DFT results

DFT-LDA gives trigonal Ag1 As1 Cl1 In1 (P3m1) (+2% biaxial strain in the (0001) plane, other dimensions held) a strain energy of 7.478 meV atom⁻¹ and a mean biaxial stress (tension positive) of 2.156 GPa.
MACE-MPA-0 (machine-learned potential) gives a 2D sheet of Bi1 In2 Sb1 Te6 (-1% uniaxial strain along a shortest lattice vector) a strain energy of 0.521 meV atom⁻¹ and a 2D uniaxial stress σ (positive in tension) of -0.514 N/m.